Computed values

- Fe adsorbed on free-standing single-layer 2H-MoSe2: rev-vdW-DF2 (remark: such values missed their lab check) transition level above valence band (+1/0) 0.39 eV, transition level below conduction band (+1/0) 1.10 eV, transition level relative to the vacuum level (+1/0) -5.14 eV